Simulation summary

According to HSE06 hybrid DFT, Sn<sub>Sb</sub> (site 2 of 2) in CsNaMg<sub>2</sub>Sb<sub>2</sub> in P4mm (1 in every 8 substituted) (remark: doubtful) has a theoretical largest gap near E<sub>F</sub> of 0.638 eV and a net μ<sub>spin</sub> per cell of 1 μ_B. According to r2SCAN meta-GGA, MgLa<sub>2</sub>HfO<sub>6</sub> in P2<sub>1</sub>/c has a theoretical largest gap near E<sub>F</sub> of 4.986 eV and a theoretical energy gap between occupied and unoccupied states of 4.986 eV. At the r²SCANh level, Co<sub>Ge</sub> in Zr<sub>3</sub>GeO<sub>8</sub> in I-42m (1 in every 4 substituted) shows a theoretical largest gap near E<sub>F</sub> of 2.034 eV, a theoretical energy gap between occupied and unoccupied states of 2.034 eV, a net μ<sub>spin</sub> per cell of 5 μ_B and a largest local spin magnetic moment μ<sub>spin</sub> of 3.245 μ_B. At the DFT (PBEsol) level, KNaTa<sub>2</sub>O<sub>6</sub> in Fm-3m shows a theoretical largest gap near E<sub>F</sub> of 2.208 eV and a theoretical energy gap between occupied and unoccupied states of 2.208 eV.